Relaxed structures from a DFT study of these cases:
- the reaction Hf* + F* + CH3OH(g) → Hf(OCH3)* + HF(g) at a top Hf atom (originally bonded to 6 F) on HfF4(-111)
- the reaction Hf(OCH3)* + 3 F* → Hf vacancy + HfF3(OCH3)(g) at a top Hf atom (originally bonded to 6 F) on HfF4(-111)
- the reaction Hf* + 4 F* → Hf vacancy + HfF4(g) at a top Hf atom (originally bonded to 6 F) on HfF4(-111)
- the reaction Hf* + 4 F* + CH3OH(g) → Hf vacancy + HfF3(OCH3)(g) + HF(g) at a top Hf atom (originally bonded to 6 F) on HfF4(-111)
- the etch reaction HfF4(s) + CH3OH(g) → HfF3(OCH3)(g) + HF(g) of bulk HfF4 (C2/c)
- the reaction Hf* + F* + Si(CH3)3(OCH3)(g) → Hf(OCH3)* + SiF(CH3)3(g) at a top Hf atom (originally bonded to 6 F) on HfF4(-111)
- the reaction Hf* + 4 F* + Si(CH3)3(OCH3)(g) → Hf vacancy + HfF3(OCH3)(g) + SiF(CH3)3(g) at a top Hf atom (originally bonded to 6 F) on HfF4(-111)
- a top Hf atom (originally bonded to 6 F) carrying 1 OCH3 (the surface has 1 F fewer) on HfF4(-111)

They can include metastable forms and reference structures, such as a clean host or a free molecule. Learned potentials proposed many of the starting structures, and made any amorphous part.

A slab (CF155H3Hf39O), relaxed in r2SCAN+rVV10 with the first 69 atoms held:
199
Lattice="12.5099 0 0 -5.5877 14.193 0 0 0 35" pbc="T T F"
F 2.806 2.562 6
F 9.289 7.303 6.003
F 3.25 12.025 6.001
F 7.399 2.317 6.46
F 1.357 7.042 6.458
F 7.832 11.774 6.458
F 9.179 4.508 6.99
F 3.135 9.234 7.002
F -2.896 13.965 7
Hf 2.873 1.562 7.592
Hf 9.352 6.297 7.591
Hf 3.318 11.026 7.593
F 4.962 1.694 7.654
F -1.068 6.424 7.657
F 5.406 11.157 7.656
F 10.967 2.08 7.878
F 4.935 6.812 7.878
F -1.099 11.543 7.879
F 0.926 1.595 8.066
F 7.404 6.326 8.066
F 1.37 11.058 8.068
Hf 6.797 2.468 8.224
Hf 0.766 7.2 8.225
Hf 7.242 11.93 8.226
F 5.95 4.295 8.403
F -0.084 9.026 8.404
F 6.392 13.757 8.407
F 2.838 3.26 8.813
F 9.318 7.992 8.816
F 3.283 12.723 8.813
F 7.476 0.687 8.967
F 1.449 5.42 8.967
F 7.925 10.15 8.967
F 8.323 3.148 9.326
F 2.291 7.88 9.329
F -3.742 12.61 9.329
F 3.163 0.768 9.55
Hf 11.789 1.54 9.489
F 9.638 5.498 9.549
Hf 5.758 6.271 9.489
Hf -0.275 11.001 9.49
F 3.607 10.232 9.551
F 9.937 0.584 9.859
F 3.909 5.311 9.859
F -2.126 10.045 9.86
F 5.786 2.323 10.029
F 0.604 3.093 10.028
F -0.245 7.053 10.029
F 7.082 7.824 10.027
F 6.231 11.78 10.029
F 1.05 12.554 10.03
F 10.603 3.17 10.136
F 4.571 7.9 10.135
F -1.461 12.632 10.136
F 0.861 0.434 10.394
F 7.336 5.162 10.395
F 1.303 9.893 10.395
Hf 2.266 4.192 10.596
Hf 8.743 8.924 10.597
Hf 2.71 13.655 10.597
F 3.833 2.986 11.087
Hf 9.09 4.203 11.057
F -2.197 7.72 11.088
Hf 3.058 8.934 11.057
F 4.281 12.452 11.087
Hf -2.975 13.665 11.057
F 6.87 0.623 11.476
F 0.838 5.354 11.476
F 7.316 10.086 11.477
F 11.544 1.486 11.618
F 5.512 6.221 11.618
F -0.522 10.95 11.616
F 4.4 0.502 11.701
F -1.634 5.232 11.698
F 4.844 9.964 11.699
F 7.5 3.022 11.784
F 1.468 7.752 11.784
F -4.568 12.488 11.783
Hf 5.533 2.192 12.04
Hf -0.5 6.922 12.04
Hf 5.976 11.654 12.04
F 9.228 0.401 12.241
F 3.198 5.132 12.238
F -2.837 9.863 12.24
F 1.703 3.049 12.299
F 8.182 7.779 12.299
F 2.151 12.506 12.294
F 2.078 0.619 12.649
F 9.873 3.011 12.584
F 8.555 5.347 12.649
F 3.84 7.743 12.584
F -2.194 12.474 12.584
F 2.523 10.077 12.651
F 5.467 4.086 12.848
F -0.565 8.816 12.844
F 5.909 13.547 12.856
F 3.925 2.249 13.426
F -2.107 6.976 13.424
F 4.37 11.707 13.427
Hf 10.634 1.262 13.454
Hf 4.603 5.995 13.453
Hf -1.431 10.722 13.452
F 0.118 1.549 13.845
F 6.301 1.586 13.821
F 0.271 6.317 13.819
F 6.595 6.282 13.844
F 0.562 11.012 13.841
F 6.75 11.042 13.81
Hf 2.056 2.113 14.175
Hf 8.534 6.84 14.176
Hf 2.5 11.572 14.176
F 8.717 1.54 14.319
F 2.686 6.264 14.315
F -3.345 11.003 14.32
F 1.405 4.041 14.521
F 7.886 8.771 14.523
F 1.854 13.506 14.507
F 10.745 2.78 14.937
F 4.706 7.508 14.938
F -1.319 12.239 14.938
F 2.692 0.235 14.987
F 9.171 4.964 14.987
F 3.118 9.697 14.998
F 10.743 0.116 15.172
F 4.722 4.84 15.166
F -1.314 9.565 15.156
Hf 7.218 1.14 15.642
Hf 1.186 5.875 15.641
Hf 7.656 10.602 15.637
F 3.466 2.506 15.741
F -2.567 7.24 15.735
F 5.752 9.648 15.745
F 3.908 11.965 15.742
F 5.335 0.17 15.775
F -0.706 4.909 15.774
F 1.033 2.089 16.011
F 7.513 6.819 16.011
F 1.47 11.563 16.008
F 6.02 2.724 16.112
F -0.019 7.454 16.109
F 6.473 12.199 16.087
F 2.674 4.75 16.448
F 8.686 0.002 16.451
F 8.617 2.579 16.548
Hf 10.107 3.959 16.515
F 2.573 7.32 16.541
Hf 4.076 8.695 16.519
F -3.348 9.492 16.452
Hf -1.961 13.418 16.508
F -3.452 12.045 16.554
Hf 4.386 3.825 17.118
Hf -1.652 8.548 17.117
Hf 4.827 13.28 17.119
F 12.145 0.205 17.349
F 6.112 4.937 17.348
F 0.07 9.671 17.325
F 11.396 2.604 17.435
F 5.358 7.331 17.428
F -0.684 12.063 17.442
F 2.099 0.234 17.461
F 8.584 4.969 17.456
F 2.537 9.7 17.474
F 6.879 0.892 17.649
F 0.845 5.602 17.635
F 7.297 10.308 17.607
F 4.368 0.182 18.127
Hf 0.784 1.806 18.059
F 2.601 2.712 18.083
F -1.661 4.906 18.145
Hf 7.265 6.546 18.065
F 9.099 7.439 18.077
F 4.817 9.638 18.133
Hf 1.226 11.265 18.058
F 3.04 12.172 18.091
F 9.971 0.25 18.554
F 5.178 2.581 18.635
F 3.943 4.966 18.569
F -0.834 7.312 18.624
F -2.079 9.692 18.582
F 5.622 12.045 18.591
F 0.408 3.574 19.23
F 6.905 8.293 19.214
F 0.854 13.046 19.215
Hf 5.884 0.823 19.473
Hf -0.133 5.557 19.475
Hf 6.358 10.297 19.485
F 0.774 0.919 19.717
F 7.24 5.645 19.709
F 1.123 10.396 19.717
O 7.824 11.072 20.338
H -2.658 11.349 20.331
F 7.341 1.532 20.42
F 1.367 6.262 20.354
H -3.647 12.828 20.536
F 4.613 0.549 20.841
C -3.551 11.772 20.795
F -1.366 5.377 20.885
F 5.088 10.085 20.87
H -3.476 11.677 21.878

A slab (CF155H3Hf39O), relaxed in r2SCAN+rVV10 with the first 69 atoms held:
199
Lattice="12.5099 0 0 -5.5877 14.193 0 0 0 35" pbc="T T F"
F 2.806 2.562 6
F 9.289 7.303 6.003
F 3.25 12.025 6.001
F 7.399 2.317 6.46
F 1.357 7.042 6.458
F 7.832 11.774 6.458
F 9.179 4.508 6.99
F 3.135 9.234 7.002
F -2.896 13.965 7
Hf 2.873 1.562 7.592
Hf 9.352 6.297 7.591
Hf 3.318 11.026 7.593
F 4.962 1.694 7.654
F -1.068 6.424 7.657
F 5.406 11.157 7.656
F 10.967 2.08 7.878
F 4.935 6.812 7.878
F -1.099 11.543 7.879
F 0.926 1.595 8.066
F 7.404 6.326 8.066
F 1.37 11.058 8.068
Hf 6.797 2.468 8.224
Hf 0.766 7.2 8.225
Hf 7.242 11.93 8.226
F 5.95 4.295 8.403
F -0.084 9.026 8.404
F 6.392 13.757 8.407
F 2.838 3.26 8.813
F 9.318 7.992 8.816
F 3.283 12.723 8.813
F 7.476 0.687 8.967
F 1.449 5.42 8.967
F 7.925 10.15 8.967
F 8.323 3.148 9.326
F 2.291 7.88 9.329
F -3.742 12.61 9.329
F 3.163 0.768 9.55
Hf 11.789 1.54 9.489
F 9.638 5.498 9.549
Hf 5.758 6.271 9.489
Hf -0.275 11.001 9.49
F 3.607 10.232 9.551
F 9.937 0.584 9.859
F 3.909 5.311 9.859
F -2.126 10.045 9.86
F 5.786 2.323 10.029
F 0.604 3.093 10.028
F -0.245 7.053 10.029
F 7.082 7.824 10.027
F 6.231 11.78 10.029
F 1.05 12.554 10.03
F 10.603 3.17 10.136
F 4.571 7.9 10.135
F -1.461 12.632 10.136
F 0.861 0.434 10.394
F 7.336 5.162 10.395
F 1.303 9.893 10.395
Hf 2.266 4.192 10.596
Hf 8.743 8.924 10.597
Hf 2.71 13.655 10.597
F 3.833 2.986 11.087
Hf 9.09 4.203 11.057
F -2.197 7.72 11.088
Hf 3.058 8.934 11.057
F 4.281 12.452 11.087
Hf -2.975 13.665 11.057
F 6.87 0.623 11.476
F 0.838 5.354 11.476
F 7.316 10.086 11.477
F 11.544 1.487 11.616
F 5.512 6.219 11.617
F -0.523 10.947 11.619
F 4.4 0.501 11.7
F -1.632 5.232 11.697
F 4.845 9.963 11.7
F 7.499 3.022 11.784
F 1.462 7.757 11.786
F -4.568 12.488 11.783
Hf 5.532 2.191 12.04
Hf -0.5 6.923 12.041
Hf 5.978 11.654 12.042
F 9.229 0.402 12.24
F 3.197 5.13 12.238
F -2.836 9.862 12.241
F 1.704 3.047 12.297
F 8.182 7.777 12.296
F 2.151 12.508 12.294
F 9.873 3.012 12.584
F 8.556 5.346 12.649
F 3.835 7.739 12.58
F 2.522 10.081 12.646
F -2.195 12.471 12.584
F 2.079 0.616 12.652
F 5.466 4.084 12.849
F -0.57 8.815 12.859
F 5.909 13.548 12.854
F 3.925 2.247 13.424
F -2.108 6.973 13.423
F 4.37 11.708 13.425
Hf 10.635 1.263 13.452
Hf 4.603 5.991 13.451
Hf -1.432 10.722 13.457
F 0.117 1.551 13.843
F 6.3 1.585 13.819
F 0.269 6.316 13.82
F 6.596 6.276 13.843
F 0.562 11.012 13.845
F 6.753 11.049 13.815
Hf 2.057 2.112 14.175
Hf 8.533 6.842 14.175
Hf 2.5 11.575 14.174
F 8.717 1.539 14.316
F 2.685 6.265 14.316
F -3.343 10.994 14.325
F 1.407 4.042 14.518
F 7.885 8.77 14.517
F 1.845 13.504 14.506
F 10.744 2.78 14.938
F 4.711 7.51 14.926
F -1.32 12.244 14.937
F 2.693 0.236 14.994
F 9.171 4.965 14.99
F 3.124 9.696 14.984
F 10.747 0.117 15.17
F 4.718 4.843 15.168
F -1.307 9.581 15.182
Hf 7.217 1.14 15.64
Hf 1.184 5.875 15.641
Hf 7.656 10.603 15.647
F 3.467 2.51 15.738
F -2.568 7.241 15.734
F 5.764 9.642 15.748
F 3.91 11.964 15.74
F 5.33 0.174 15.778
F -0.704 4.908 15.777
F 1.035 2.09 16.008
F 7.51 6.82 16.009
F 1.475 11.559 16.011
F 6.02 2.726 16.109
F -0.016 7.458 16.11
F 6.468 12.199 16.091
F 8.687 -0.001 16.44
F 8.617 2.578 16.546
Hf 10.106 3.958 16.515
F 2.668 4.748 16.452
F 2.576 7.318 16.539
Hf 4.075 8.691 16.503
F -3.367 9.477 16.455
F -3.451 12.047 16.549
Hf -1.96 13.418 16.516
Hf 4.383 3.823 17.118
Hf -1.656 8.551 17.123
Hf 4.829 13.285 17.116
F 12.15 0.205 17.345
F 6.111 4.934 17.346
F 11.4 2.609 17.436
F 5.35 7.326 17.42
F 0.082 9.659 17.372
F -0.673 12.061 17.436
F 2.105 0.239 17.467
F 8.581 4.966 17.458
F 2.544 9.703 17.456
F 6.881 0.886 17.641
F 0.847 5.617 17.641
F 7.302 10.34 17.627
F 4.374 0.176 18.14
Hf 0.788 1.805 18.06
F 2.61 2.71 18.083
F -1.661 4.91 18.142
Hf 7.261 6.543 18.06
F 9.094 7.434 18.08
F 4.815 9.64 18.112
Hf 1.232 11.267 18.058
F 3.043 12.182 18.086
F 9.972 0.274 18.536
F 5.188 2.583 18.629
F 3.944 4.97 18.569
F -0.847 7.312 18.633
F -2.088 9.701 18.571
F 5.613 12.055 18.608
F 0.423 3.588 19.219
F 6.888 8.295 19.197
F 0.853 13.043 19.222
Hf 5.896 0.828 19.473
Hf -0.139 5.557 19.474
Hf 6.316 10.286 19.491
F 0.742 0.94 19.723
F 7.227 5.649 19.708
F 1.254 10.409 19.733
F 7.845 11.008 20.33
F 7.387 1.532 20.375
F 1.337 6.304 20.37
F 4.661 0.623 20.879
F -1.369 5.333 20.881
O 5.102 10.082 20.899
H 3.381 9.106 21.455
C 4.058 9.879 21.821
H 3.5 10.807 21.95
H 4.475 9.576 22.782

A slab (CF155H3Hf39O), relaxed in r2SCAN+rVV10 with the first 69 atoms held:
199
Lattice="12.5099 0 0 -5.5877 14.193 0 0 0 35" pbc="T T F"
F 2.806 2.562 6
F 9.289 7.303 6.003
F 3.25 12.025 6.001
F 7.399 2.317 6.46
F 1.357 7.042 6.458
F 7.832 11.774 6.458
F 9.179 4.508 6.99
F 3.135 9.234 7.002
F -2.896 13.965 7
Hf 2.873 1.562 7.592
Hf 9.352 6.297 7.591
Hf 3.318 11.026 7.593
F 4.962 1.694 7.654
F -1.068 6.424 7.657
F 5.406 11.157 7.656
F 10.967 2.08 7.878
F 4.935 6.812 7.878
F -1.099 11.543 7.879
F 0.926 1.595 8.066
F 7.404 6.326 8.066
F 1.37 11.058 8.068
Hf 6.797 2.468 8.224
Hf 0.766 7.2 8.225
Hf 7.242 11.93 8.226
F 5.95 4.295 8.403
F -0.084 9.026 8.404
F 6.392 13.757 8.407
F 2.838 3.26 8.813
F 9.318 7.992 8.816
F 3.283 12.723 8.813
F 7.476 0.687 8.967
F 1.449 5.42 8.967
F 7.925 10.15 8.967
F 8.323 3.148 9.326
F 2.291 7.88 9.329
F -3.742 12.61 9.329
F 3.163 0.768 9.55
Hf 11.789 1.54 9.489
F 9.638 5.498 9.549
Hf 5.758 6.271 9.489
Hf -0.275 11.001 9.49
F 3.607 10.232 9.551
F 9.937 0.584 9.859
F 3.909 5.311 9.859
F -2.126 10.045 9.86
F 5.786 2.323 10.029
F 0.604 3.093 10.028
F -0.245 7.053 10.029
F 7.082 7.824 10.027
F 6.231 11.78 10.029
F 1.05 12.554 10.03
F 10.603 3.17 10.136
F 4.571 7.9 10.135
F -1.461 12.632 10.136
F 0.861 0.434 10.394
F 7.336 5.162 10.395
F 1.303 9.893 10.395
Hf 2.266 4.192 10.596
Hf 8.743 8.924 10.597
Hf 2.71 13.655 10.597
F 3.833 2.986 11.087
Hf 9.09 4.203 11.057
F -2.197 7.72 11.088
Hf 3.058 8.934 11.057
F 4.281 12.452 11.087
Hf -2.975 13.665 11.057
F 6.87 0.623 11.476
F 0.838 5.354 11.476
F 7.316 10.086 11.477
F 11.544 1.488 11.616
F 5.514 6.224 11.619
F -0.523 10.949 11.616
F 4.4 0.502 11.7
F -1.634 5.233 11.698
F 4.844 9.965 11.699
F 7.501 3.021 11.784
F 1.47 7.751 11.785
F -4.566 12.486 11.783
Hf 5.533 2.192 12.04
Hf -0.499 6.922 12.04
Hf 5.976 11.654 12.04
F 9.23 0.402 12.238
F 3.197 5.135 12.239
F -2.835 9.862 12.24
F 1.705 3.047 12.297
F 8.181 7.784 12.305
F 2.152 12.51 12.298
F 9.873 3.013 12.584
F 8.551 5.351 12.646
F 3.844 7.748 12.589
F 2.522 10.081 12.647
F -2.193 12.474 12.585
F 2.08 0.617 12.651
F 5.468 4.088 12.842
F -0.562 8.816 12.845
F 5.912 13.547 12.847
F 3.926 2.249 13.426
F -2.108 6.979 13.42
F 4.37 11.708 13.429
Hf 10.635 1.262 13.452
Hf 4.602 5.995 13.453
Hf -1.43 10.723 13.452
F 0.119 1.55 13.841
F 6.301 1.586 13.82
F 0.268 6.314 13.82
F 0.561 11.021 13.837
F 6.752 11.042 13.811
F 6.595 6.279 13.853
Hf 2.057 2.112 14.176
Hf 8.536 6.839 14.176
Hf 2.499 11.572 14.177
F 8.717 1.537 14.315
F 2.684 6.278 14.317
F -3.345 10.993 14.317
F 1.415 4.046 14.513
F 7.866 8.769 14.533
F 1.85 13.505 14.515
F 10.746 2.774 14.937
F -1.328 12.239 14.942
F 2.684 0.233 14.992
F 9.186 4.966 14.976
F 4.71 7.503 14.952
F 3.108 9.688 14.99
F 10.748 0.104 15.158
F 4.705 4.829 15.151
F -1.299 9.57 15.159
Hf 7.217 1.139 15.641
Hf 1.188 5.872 15.64
Hf 7.657 10.598 15.635
F 3.467 2.503 15.743
F -2.56 7.247 15.726
F 5.717 9.678 15.745
F 3.906 11.958 15.745
F 5.322 0.174 15.774
F -0.695 4.902 15.776
F 1.032 2.097 16.008
F 7.526 6.822 16.016
F 1.465 11.56 16.008
F 6.024 2.727 16.112
F -0.008 7.457 16.108
F 6.483 12.192 16.091
F 8.702 0.014 16.448
F -3.336 9.5 16.447
F 8.617 2.576 16.544
Hf 10.107 3.957 16.512
F 2.669 4.746 16.453
Hf 4.069 8.701 16.515
Hf -1.967 13.418 16.515
F 2.589 7.314 16.554
F -3.462 12.04 16.554
Hf 4.386 3.823 17.118
Hf -1.646 8.548 17.116
Hf 4.832 13.279 17.114
F 12.144 0.208 17.333
F 6.088 4.965 17.319
F 0.071 9.671 17.345
F 11.391 2.604 17.442
F 8.583 4.96 17.433
F 5.412 7.385 17.436
F -0.687 12.063 17.441
F 2.096 0.238 17.466
F 2.541 9.715 17.456
F 6.874 0.871 17.638
F 0.853 5.619 17.642
F 7.269 10.222 17.594
F 4.365 0.183 18.136
Hf 0.782 1.805 18.061
F 2.602 2.708 18.088
F -1.658 4.914 18.134
Hf 7.27 6.553 18.067
F 9.123 7.418 18.074
Hf 1.22 11.276 18.062
F 3.025 12.187 18.087
F 4.787 9.599 18.189
F 5.606 11.991 18.549
F 9.986 0.225 18.569
F 5.19 2.585 18.624
F 3.944 4.963 18.574
F -0.823 7.314 18.627
F -2.092 9.665 18.593
F 0.41 3.582 19.227
F 0.838 13.043 19.231
O 6.961 8.235 19.433
Hf 5.887 0.827 19.474
Hf -0.134 5.555 19.472
Hf 6.339 10.244 19.473
F 0.728 0.94 19.723
F 7.268 5.533 19.653
F 1.181 10.392 19.715
F 7.837 11.155 20.172
F 7.377 1.537 20.369
F 1.347 6.26 20.387
H 8.752 8.133 20.516
C 7.678 8.115 20.701
F 4.646 0.639 20.876
F -1.404 5.4 20.857
F 5.159 10.192 20.946
H 7.373 7.2 21.199
H 7.424 8.959 21.355

A slab (CF155H3Hf39O), relaxed in r2SCAN+rVV10 with the first 69 atoms held:
199
Lattice="12.5099 0 0 -5.5877 14.193 0 0 0 35" pbc="T T F"
F 2.806 2.562 6
F 9.289 7.303 6.003
F 3.25 12.025 6.001
F 7.399 2.317 6.46
F 1.357 7.042 6.458
F 7.832 11.774 6.458
F 9.179 4.508 6.99
F 3.135 9.234 7.002
F -2.896 13.965 7
Hf 2.873 1.562 7.592
Hf 9.352 6.297 7.591
Hf 3.318 11.026 7.593
F 4.962 1.694 7.654
F -1.068 6.424 7.657
F 5.406 11.157 7.656
F 10.967 2.08 7.878
F 4.935 6.812 7.878
F -1.099 11.543 7.879
F 0.926 1.595 8.066
F 7.404 6.326 8.066
F 1.37 11.058 8.068
Hf 6.797 2.468 8.224
Hf 0.766 7.2 8.225
Hf 7.242 11.93 8.226
F 5.95 4.295 8.403
F -0.084 9.026 8.404
F 6.392 13.757 8.407
F 2.838 3.26 8.813
F 9.318 7.992 8.816
F 3.283 12.723 8.813
F 7.476 0.687 8.967
F 1.449 5.42 8.967
F 7.925 10.15 8.967
F 8.323 3.148 9.326
F 2.291 7.88 9.329
F -3.742 12.61 9.329
F 3.163 0.768 9.55
Hf 11.789 1.54 9.489
F 9.638 5.498 9.549
Hf 5.758 6.271 9.489
Hf -0.275 11.001 9.49
F 3.607 10.232 9.551
F 9.937 0.584 9.859
F 3.909 5.311 9.859
F -2.126 10.045 9.86
F 5.786 2.323 10.029
F 0.604 3.093 10.028
F -0.245 7.053 10.029
F 7.082 7.824 10.027
F 6.231 11.78 10.029
F 1.05 12.554 10.03
F 10.603 3.17 10.136
F 4.571 7.9 10.135
F -1.461 12.632 10.136
F 0.861 0.434 10.394
F 7.336 5.162 10.395
F 1.303 9.893 10.395
Hf 2.266 4.192 10.596
Hf 8.743 8.924 10.597
Hf 2.71 13.655 10.597
F 3.833 2.986 11.087
Hf 9.09 4.203 11.057
F -2.197 7.72 11.088
Hf 3.058 8.934 11.057
F 4.281 12.452 11.087
Hf -2.975 13.665 11.057
F 6.87 0.623 11.476
F 0.838 5.354 11.476
F 7.316 10.086 11.477
F 11.542 1.485 11.616
F 5.512 6.221 11.617
F -0.523 10.944 11.622
F 4.399 0.5 11.701
F -1.631 5.231 11.696
F 4.845 9.965 11.704
F 7.497 3.023 11.783
F 1.461 7.759 11.786
F -4.567 12.486 11.782
Hf 5.533 2.192 12.04
Hf -0.501 6.922 12.04
Hf 5.977 11.656 12.041
F 9.228 0.396 12.242
F 3.196 5.131 12.238
F -2.838 9.86 12.244
F 1.703 3.048 12.297
F 8.18 7.769 12.285
F 2.15 12.498 12.288
F 2.078 0.616 12.65
F 9.869 3.008 12.581
F 8.554 5.345 12.649
F 3.836 7.741 12.581
F -2.196 12.468 12.583
F 2.524 10.078 12.65
F 5.465 4.086 12.847
F 5.914 13.548 12.849
F -0.574 8.812 12.869
F 3.924 2.248 13.423
F -2.109 6.968 13.418
F 4.368 11.716 13.429
Hf 10.634 1.258 13.456
Hf 4.602 5.992 13.451
Hf -1.433 10.721 13.457
F 0.118 1.552 13.841
F 6.298 1.589 13.821
F 0.271 6.318 13.817
F 6.594 6.28 13.844
F 6.748 11.071 13.828
F 0.562 10.993 13.853
Hf 2.056 2.114 14.17
Hf 8.531 6.847 14.168
Hf 2.499 11.575 14.176
F 8.714 1.536 14.313
F 2.686 6.265 14.316
F -3.347 11.001 14.325
F 1.407 4.043 14.52
F 7.904 8.783 14.488
F 1.823 13.498 14.484
F 10.742 2.783 14.931
F 4.707 7.51 14.932
F -1.317 12.248 14.932
F 2.69 0.238 14.991
F 9.162 4.968 14.99
F 3.133 9.694 14.987
F 10.743 0.113 15.165
F 4.719 4.839 15.163
F -1.344 9.584 15.193
Hf 7.22 1.133 15.639
Hf 1.183 5.878 15.64
Hf 7.658 10.607 15.647
F 3.466 2.51 15.736
F -2.571 7.242 15.722
F 5.328 0.177 15.778
F -0.707 4.91 15.768
F 5.81 9.605 15.759
F 3.914 11.942 15.755
F 1.035 2.087 16.004
F 7.505 6.846 16.004
F 1.478 11.558 16.013
F 6.025 2.725 16.115
F -0.027 7.456 16.107
F 6.433 12.183 16.14
F 3.074 14.145 16.413
F 8.628 2.563 16.545
Hf 10.103 3.959 16.508
F 2.672 4.755 16.452
F 2.567 7.329 16.536
Hf 4.075 8.695 16.509
F -3.42 9.443 16.477
F -3.451 12.049 16.534
Hf -1.959 13.422 16.51
Hf 4.385 3.823 17.115
Hf -1.668 8.54 17.125
Hf 4.818 13.262 17.147
F 6.104 4.951 17.336
F 12.14 0.21 17.356
F 11.413 2.622 17.424
F 5.322 7.332 17.44
F 0.074 9.655 17.356
F -0.684 12.058 17.431
F 2.099 0.234 17.468
F 8.569 4.957 17.45
F 2.547 9.702 17.476
F 6.887 0.886 17.644
F 0.842 5.612 17.635
F 7.324 10.452 17.659
Hf 0.786 1.811 18.047
F 4.371 0.179 18.135
F 2.61 2.704 18.079
F -1.666 4.919 18.131
Hf 7.264 6.548 18.051
F 9.126 7.402 18.077
F 4.846 9.722 18.061
Hf 1.214 11.259 18.06
F 3.026 12.195 18.107
F 9.921 0.382 18.448
F 5.197 2.586 18.629
F 3.943 4.954 18.574
F -0.833 7.322 18.637
F -2.1 9.714 18.554
O 5.592 12.192 18.871
F 6.926 8.337 19.096
F 0.421 3.585 19.212
F 0.835 13.04 19.219
Hf 5.891 0.827 19.471
Hf -0.14 5.557 19.472
Hf 6.334 10.322 19.477
F 0.716 0.945 19.72
F 7.222 5.675 19.709
F 1.193 10.407 19.73
C 5.352 12.811 20.175
H 5.845 13.777 20.212
H 4.283 12.898 20.349
F 7.405 1.457 20.391
F 1.345 6.267 20.374
F 7.846 10.856 20.47
F 5.092 9.799 20.804
F 4.641 0.638 20.866
F -1.377 5.326 20.871
H 5.787 12.187 20.968
